[r²SCAN] orthorhombic Al3Cu3MoNb in Pmm2, orthorhombic, uniaxial strain ∥ [001]: +1.2%: density of states N(E) averaged over approximately EF ± 0.2 eV = 0.530 states/eV per atom, energy relative to the unstrained structure = 0.628 meV per atom, uniaxial stress (+ tensile, − compressive) = 1.112 GPa
[HSE06] tetragonal ordered Si0.5Ge0.5 in P-4m2, tetragonal, (100) plane strained biaxially by +0.5%: calculated bandgap energy = 1.01 eV; vs observed: Si0.5Ge0.5 (alloy, amorphous): optical gap = 1.45 eV (film, hydrogenated a-Si,Ge:H, about 50 at.% Ge, glow discharge, Tauc plot)